Computed values

crystal, symmetry, case, theory, remark, Seebeck coefficient at 900 K (doping 1e+18 per cm³) [μV/K], Seebeck coefficient at 900 K (doping 1e+19 per cm³) [μV/K], Seebeck coefficient at 900 K (doping 1e+20 per cm³) [μV/K], Seebeck coefficient at 900 K (doping 1e+21 per cm³) [μV/K]
YBO3, Cmcm, n-type carriers, r2SCAN with spin–orbit coupling, -, -779, -581, -383, -192
SrSnOTe, Pnma, electrons, r2SCAN with spin–orbit coupling, -, -710, -521, -325, -146
marcasite FeS2, Pnnm, n-type carriers, HSE06 with spin–orbit coupling, -, -709, -511, -318, -165
SnNbF7, P21/m, n-type carriers, HSE06 with spin–orbit coupling, "The electrons are so heavy that they may hop rather than move in bands, which the calculation assumes", -847, -649, -450, -251